First-principles data

At the RS-DDH level, monoclinic AlBN<sub>2</sub> (Pm, #6) (+2% uniaxial strain along [100], other dimensions held) shows a calculated minimum direct band gap of 4.891 eV.
According to GW (G₀W₀@r²SCAN), MgIn2SnN4 (I-42m) has a calculated minimum direct band gap of 1.176 eV.
At the HSE06 level, orthorhombic Ge<sub>2</sub>N<sub>2</sub>O (Cmc2<sub>1</sub>, #36) shows a calculated minimum direct band gap of 4.603 eV.
As measured, GeO2 (P3121) has a band gap of 6.6 eV (hexagonal, quartz type). At the HSE06 level, alpha-quartz germanium dioxide shows a calculated minimum direct band gap of 5.522 eV.
At the GW (G₀W₀@HSE06) level, tetragonal Cs<sub>2</sub>F<sub>5</sub>OP (I4mm, #107) shows a calculated minimum direct band gap of 8.317 eV.
According to ωB97X, tetragonal As<sub>4</sub>BeHgSn<sub>2</sub> (I-42m, #121) has a calculated minimum direct band gap of 4.272 eV.
According to LDA+U, orthorhombic GeO<sub>4</sub>Ti (Cmmm, #65) has a calculated minimum direct band gap of 1.470 eV.
According to HSE06+D3, Y2O2BrI (P4mm) (+4.5% shear strain between [110] and [001]) has a calculated minimum direct band gap of 4.839 eV, a total energy per atom referenced to zero strain of 1.129 meV per atom and a shearing stress (τ) of 0.387 GPa.
According to PBEsol, monoclinic CuSSe<sub>2</sub>SnY (Cc, #9) has a calculated minimum direct band gap of 1.267 eV.
At the r2SCAN level, chalcopyrite BeSiN2 (I-42d) (+1% biaxial strain in the (110) plane) shows a calculated minimum direct band gap of 4.217 eV.
According to PBEsol, rhombohedral In<sub>2</sub>MgO<sub>6</sub>Zn<sub>2</sub> (R3m, #160) (+1% biaxial strain in the (11-20) plane) has a calculated minimum direct band gap of 0.965 eV.
At the M05-2X level, PbZnSSe (P63mc) shows a calculated minimum direct band gap of 4.276 eV.
According to HISS+SOC, AgCuGa2Se4 (I-42m) has a calculated minimum direct band gap of 1.240 eV and a hole effective mass (harmonic mean over directions) of 0.274 mₑ.
According to DSH, InAl3N4 (P3m1) has a calculated minimum direct band gap of 3.052 eV.
At the DD-r²SCANH+SOC level, Mg2Zn3Se5 (R3m) shows a calculated minimum direct band gap of 3.130 eV.
According to MS1, monoclinic AgBS<sub>2</sub> (C2/c, #15) (-2% biaxial strain in the (001) plane) has a calculated minimum direct band gap of 2.252 eV.